Simulation summary

| Crystal | Space group | Method | Enthalpy of formation [eV atom⁻¹] |
|---|---|---|---|
| triclinic Mo10Na6O33 | P-1 | DFT (r2SCAN) | -2.14 |
| C12H10Cl2N2Zn | P-1 | r2SCAN+rVV10 | -0.16 |
| monoclinic RuZr4Sc | C2/m | DFT (r2SCAN) | -0.20 |
| tetragonal AgPd12Y3 | P4/mmm | DFT (r2SCAN) | -0.66 |
| triclinic Sn2CaF6 | P-1 | r2SCAN+rVV10 | -3.06 |
| monoclinic Zr2NpNa3S6 | C2/m | DFT (r2SCAN) | -1.78 |
| orthorhombic Cs3I2F | Cmcm | r2SCAN+rVV10 | -2.13 |
| orthorhombic Nb2CaS4 | Pbcm | DFT (r2SCAN) | -1.68 |
| monoclinic C15H10O6Zn | P2/c | r2SCAN+rVV10 | -0.42 |
| orthorhombic magnesium hydroxyfluoride (Mg(OH)F) | P212121 | DFT (r2SCAN) | -2.62 |
| rhombohedral AgRh2B | R3m | DFT (r2SCAN) | -0.15 |
| monoclinic Au7Ca3Ge4 | C2/m | DFT (r2SCAN) | -0.51 |